DFT-r2SCAN predicts that a Ga atom (bonded to 4 O; 2.88 Å from the defect) at an O vacancy holding two H (charge +2; as one H on metal and a hydroxyl; the missing O was bonded to 2 Ga and 1 Zn; nearest metals Ga at 1.7 Å, Zn at 2.0 Å, Ga at 2.9 Å, Zn at 3.0 Å and Ga at 3.3 Å) in amorphous oxide of Ga and Zn in the atomic ratio 1:5 (remark: such values missed their lab check; a learned potential made the glass) has a ⁷¹Ga NMR quadrupolar coupling parameter C_Q of -16.1 MHz and an EFG tensor asymmetry of 0.05.
LAK on r2SCAN geometries predicts that a Ga atom (neighbours O at 1.77, 1.85, 1.89 and 1.94 Å; nearest metal Ga at 2.79 Å; 2.57 Å from the defect) at an O vacancy (charge +2; the missing O was bonded to 3 Ga; nearest metals Ga at 1.6 Å, Ga at 2.2 Å, Ga at 2.6 Å, Ga at 3.3 Å and Ga at 3.4 Å) in amorphous Ga-Zn oxide (Ga:Zn = 5:1) (remark: such values missed their lab check; a learned potential made the glass; includes a lasting rearrangement of the glass; the sign means little, as η is near 1) has a ⁷¹Ga NMR quadrupolar coupling parameter C_Q of 24.9 MHz and an EFG tensor asymmetry of 0.93.
LAK on r2SCAN geometries gives a Ga atom (bonded to 4 O; 3.36 Å from the defect) at an O vacancy holding two H (charge +2; as one H on metal and a hydroxyl; the missing O was bonded to 2 Ga and 1 Zn; nearest metals Ga at 1.8 Å, Ga at 1.9 Å, Zn at 2.6 Å, Zn at 3.2 Å and Ga at 3.4 Å) in amorphous In-Ga-Zn oxide (In:Ga:Zn = 1:3:6) (remark: such values missed their lab check; a learned potential made the glass) a ⁷¹Ga NMR quadrupolar coupling parameter C_Q of 10.9 MHz.
DFT-r2SCAN predicts that a Ga atom (bonded to 4 O; 2.21 Å from the defect) at an O vacancy with one H 3.4 Å away (charge -1; as H on metal; the missing O was bonded to 3 In and 1 Ga; the metals nearest to the vacant site are Ga at 1.5 Å, Zn at 1.9 Å, Ga at 2.2 Å, Zn at 3.2 Å and Ga at 3.3 Å) in amorphous-phase InGaZnO4 (remark: such values missed their lab check; a learned potential made the glass; metals trap two of the electrons, and in HSE06 such forms are almost never as stable as charge +1) has a ⁷¹Ga NMR quadrupolar coupling parameter C_Q of 24.4 MHz and an EFG tensor asymmetry of 0.64.
DFT-r2SCAN gives a Ga atom (bonded to 4 O; 3.95 Å from the defect) at an O vacancy (charge +2; the missing O was bonded to 1 In, 1 Ga and 2 Zn; nearest metals In at 2.2 Å, Zn at 2.3 Å, Ga at 2.5 Å, Zn at 2.6 Å and In at 3.6 Å) in non-crystalline In–Ga–Zn oxide with [In]:[Ga]:[Zn] = 3:2:1 (remark: such values missed their lab check; a learned potential made the glass; includes a lasting rearrangement of the glass) a ⁷¹Ga NMR quadrupolar coupling parameter C_Q of 12.6 MHz and an EFG tensor asymmetry of 0.81.
HSE06 on r2SCAN geometries predicts that a Ga atom (bonded to 5 O; 3.14 Å from the defect) at an O vacancy holding one H (charge -1; as H on metal; the missing O was bonded to 2 Ga and 1 Zn; nearest metals Ga at 1.3 Å, Ga at 1.7 Å, Zn at 2.1 Å, Ga at 3.0 Å and Ga at 3.5 Å) in non-crystalline In–Ga–Zn oxide with [In]:[Ga]:[Zn] = 1:4:1 (remark: such values missed their lab check; a learned potential made the glass; metals trap two of the electrons, and in HSE06 such forms are almost never as stable as charge +1) has a ⁷¹Ga NMR quadrupolar coupling parameter C_Q of 14.7 MHz.
DFT-r2SCAN predicts that a Ga atom (bonded to 4 O; 3.00 Å from the defect) at interstitial H (charge -1; as H on metal; nearest metals Zn at 1.7 Å, Zn at 1.7 Å, Ga at 2.6 Å, Ga at 3.0 Å and Zn at 3.4 Å) in amorphous oxide of Ga and Zn in the atomic ratio 1:1 (remark: such values missed their lab check; a learned potential made the glass; the structure isn't a minimum in HSE06; usually not the lowest form at this charge) has a ⁷¹Ga NMR quadrupolar coupling parameter C_Q of -24.0 MHz and an EFG tensor asymmetry of 0.74.
DFT-r2SCAN predicts that a Ga atom (bonded to 5 O at 1.82 to 2.02 Å) in amorphous oxide of In and Ga in the atomic ratio 3:1 (defect-free, quenched sample 8) (remark: such values missed their lab check; a learned potential made the glass; the sign means little, as η is near 1) has a ⁷¹Ga NMR quadrupolar coupling parameter C_Q of 5.1 MHz and an EFG tensor asymmetry of 0.95.
DFT-r2SCAN gives a Ga atom (bonded to 5 O; to 4 O without the defect; 2.87 Å from the defect) at interstitial H (charge -1; as H on metal; nearest metals Zn at 1.6 Å, Ga at 1.9 Å, Ga at 2.9 Å, Ga at 2.9 Å and Ga at 3.0 Å) in amorphous oxide of Ga and Zn in the atomic ratio 2:1 (remark: such values missed their lab check; a learned potential made the glass; usually not the lowest form at this charge) a ⁷¹Ga NMR quadrupolar coupling parameter C_Q of 11.5 MHz and an EFG tensor asymmetry of 0.81.
HSE06 on r2SCAN geometries gives a Ga atom (bonded to 5 O at 1.82 to 2.13 Å) in amorphous In-Ga oxide (In:Ga = 1:5) (defect-free, quenched sample 5) (remark: such values missed their lab check; a learned potential made the glass) a ⁷¹Ga NMR quadrupolar coupling parameter C_Q of -21.1 MHz.
DFT-r2SCAN gives a Ga atom (bonded to 4 O at 1.82 to 1.88 Å) (the higher in coupling of 2 such) in amorphous In-Ga oxide (In:Ga = 1:2) (defect-free, quenched sample 5) (remark: such values missed their lab check; a learned potential made the glass; the sign means little, as η is near 1) a ⁷¹Ga NMR quadrupolar coupling parameter C_Q of -8.0 MHz and an EFG tensor asymmetry of 0.97.
LAK on r2SCAN geometries gives a Ga atom (bonded to 4 O; 3.79 Å from the defect) at an O vacancy with one H 4.0 Å away (charge -1; as H on metal; the missing O was bonded to 1 Ga and 2 Zn; the metals nearest to the vacant site are Zn at 1.4 Å, Zn at 1.7 Å, Ga at 2.1 Å, Ga at 3.1 Å and Zn at 3.2 Å) in amorphous Ga-Zn oxide (Ga:Zn = 1:2) (remark: such values missed their lab check; a learned potential made the glass; metals trap two of the electrons, and in HSE06 such forms are almost never as stable as charge +1) a ⁷¹Ga NMR quadrupolar coupling parameter C_Q of -18.7 MHz.
DFT-r2SCAN predicts that a Ga atom (bonded to 5 O at 1.88 to 2.22 Å) in non-crystalline In–Ga–Zn oxide with [In]:[Ga]:[Zn] = 4:1:1 (defect-free, quenched sample 5) (remark: such values missed their lab check; a learned potential made the glass) has a ⁷¹Ga NMR quadrupolar coupling parameter C_Q of -11.0 MHz and an EFG tensor asymmetry of 0.68.
DFT-r2SCAN predicts that a Ga atom (with a share of the trapped electrons; neighbours O at 1.84, 1.89 and 1.91 Å; nearest metal In at 2.85 Å; 1.7 Å from the defect) at an O vacancy (charge 0; the missing O was bonded to 1 In, 1 Ga and 1 Zn; nearest metals Ga at 1.7 Å, In at 1.8 Å, Zn at 1.9 Å, Ga at 3.7 Å and In at 4.0 Å) in amorphous In-Ga-Zn oxide (In:Ga:Zn = 1:2:1) (remark: such values missed their lab check; a learned potential made the glass) has a ⁷¹Ga NMR quadrupolar coupling parameter C_Q of -15.3 MHz and an EFG tensor asymmetry of 0.29.
LAK on r2SCAN geometries gives a Ga atom (bonded to 4 O; 3.69 Å from the defect) at an O vacancy with one H 3.2 Å away (charge -1; as H on metal; the missing O was bonded to 1 In, 1 Ga and 2 Zn; the metals nearest to the vacant site are Ga at 1.5 Å, In at 1.9 Å, Zn at 2.2 Å, In at 3.0 Å and In at 3.6 Å) in non-crystalline In–Ga–Zn oxide with [In]:[Ga]:[Zn] = 2:1:2 (remark: such values missed their lab check; a learned potential made the glass; metals trap two of the electrons, and in HSE06 such forms are almost never as stable as charge +1) a ⁷¹Ga NMR quadrupolar coupling parameter C_Q of 12.5 MHz.
LAK on r2SCAN geometries predicts that a Ga atom (neighbours O at 1.81, 1.81, 1.91 and 2.00 Å; nearest metal In at 2.85 Å; 2.14 Å from the defect) at an O vacancy (charge +2; the missing O was bonded to 2 In and 1 Ga; nearest metals Ga at 2.1 Å, In at 2.4 Å, In at 2.4 Å, Zn at 2.9 Å and In at 3.5 Å) in amorphous In-Ga-Zn oxide (In:Ga:Zn = 10:1:1) (remark: such values missed their lab check; a learned potential made the glass; the sign means little, as η is near 1) has a ⁷¹Ga NMR quadrupolar coupling parameter C_Q of 39.3 MHz and an EFG tensor asymmetry of 0.97.